substitutional Ti on an In site near the amorphous HfO2/amorphous In3GaZn2O8 interface (within non-crystalline In3GaZn2O8, 3.1 Å from interface no. 1) was studied in TASK (remark: one site in one model; shallow levels aren't counted), where its most stable charge state over the full EF range of the a-In3GaZn2O8 bandgap equals 1 e. substitutional Si on an In site near the amorphous Al2O3/amorphous In3GaZn2O8 interface (within non-crystalline In3GaZn2O8, 2.3 Å from interface no. 1) was studied in HSE06 hybrid DFT (remark: one site in one model; shallow levels aren't counted), where its most stable charge state over the full EF range of the a-In3GaZn2O8 bandgap equals 1 e.